Compound  Space group  Case  Method  Remark  κph at room temperature for a 20 nm phonon-boundary scattering length [W/m-K]  κph at room temperature for a 100 nm phonon-boundary scattering length [W/m-K]  κph at room temperature for a 1000 nm phonon-boundary scattering length [W/m-K]
4H-SiC  P63mc  Te on C's site, 4H polytype, quasi-cubic (k) C site, neutral, 1e20 defects/cm³, averaged over directions  r2SCAN + T-matrix and Boltzmann transport  this method missed its lab check  23.3  45.8  70.5